Task: estimate the TASK result for N on O's site with added H near the interface of amorphous Al2O3 on ZnO(11-20) (2.3 Å into the ZnO from interface 1) (remark: one site in one model; one charge is only metastable; the passivant doesn't stay bonded at the defect; the same calculation in HSE06 missed its lab check).
Answer: (+3/+2) charge transition level above the VBM of ZnO -0.23 eV and (+2/+1) charge transition level above the VBM of ZnO -0.28 eV